Simulation summary

| Compound | Case | Theory | Remark | Result |
|---|---|---|---|---|
| amorphous SiO2 with one OH group to six Si (modelled as Si36O75H6) | one He atom, at one cell's lowest site, centred 3.04 Å from the nearest atom of the undisturbed glass, closest contact He to O 3.05 Å, at rest | r2SCAN+rVV10 | the glass is a bond-switching model | Bader topological charge of He -0.01 e; largest atomic displacement u_max (glass atoms only) 0.01 angstrom; E_strain (glass) 0.00 eV |
| clean W(110) | WOCl4 adsorbed on a full inhibitor layer of butanethiol (bound by BuSH → C4H9* + S* + ½ H2; 2.7 per nm²), 1.48 nm² cell | optB88-vdW//r2SCAN+rVV10 | not checked against measurements; the adsorbed precursor is ionized, so this holds only at about one per cell | E_ads of the molecule (negative = bound) -1.60 eV |
| a-Al2O3 with an OH site density of 7.2 sites/nm² | reaction O-H* + InCp → O-In* + CpH (InCp = (cyclopentadienyl)indium), 1.11 nm² cell | rev-vdW-DF2//r2SCAN+rVV10 | r2SCAN+rVV10 missed its lab check on barriers; one patch of a glass that a learned potential made; the slab has a lower form | saddle-point energy relative to the isolated reactants -0.04 eV |
| hexagonal gallium(III) nitride | Cr atom occupying a Ga lattice site (CrGa) | DFT-r2SCAN | - | μ_Cr in the PAW sphere at defect charge state q = 0 2.52 μ_B |
| dissociation of adsorbed Ti(CH3)2 into adsorbed Ti(CH3) and CH3 on the Al-terminated Al3Ti(110) surface | - | optB88-vdW//rev-vdW-DF2 | the same calculation in rev-vdW-DF2 missed its lab check | forward activation barrier from the adsorbed reactant 1.04 eV |
| gaseous ScMe2⁺ | singlet, cation of: dimethylscandium | ωB97X-D3(BJ) | - | r(Sc-C) (center to ligand) 2.083 angstrom; C-Sc-C bond angle 107 deg |
| β-Si3N4(0001) functionalized with NH2 at 6.0/nm² and NH at 6.0/nm² | band of the antisymmetric N-H stretch of hydrogen-bonded NH2 bonded to Si (one mode per cell) at the reacting site before the step N-MoCl4* + NH3 → N-MoCl3(NH2)* + HCl (earlier: MoCl5 binds at N-H and loses Cl as HCl; one surface proton had also moved), 1.5 nm² cell | rev-vdW-DF2 | - | avg. bond length (stretching bonds) 1.023 angstrom |
| elementary step WO(OH)(ads) + H(ads) → WO(ads) + H2O(ads) on tetragonal WSi2(112) with Si termination | - | r2SCAN+rVV10//rev-vdW-DF2 | this method puts whole depositions too far uphill | surface reaction energy ΔE, each adsorbate in its own cell 1.44 eV |